DFT results

compound  symmetry  functional  remark  ratio of bulk modulus to shear modulus  longitudinal sound velocity vL [km s⁻¹]  vt [km s⁻¹]  average sound velocity [km s⁻¹]  Debye temperature θD [K]  κ_min [W m-1 K-1]
NiRh2Cu6  P-1  r²SCAN  metallic, and in good metals electrons carry most of the heat  2.85  5.28  2.58  2.90  377  1.1
HfNi9Ge2  P4/mmm  r²SCAN  metallic, and in good metals electrons carry most of the heat  2.28  5.69  2.99  3.35  441  1.3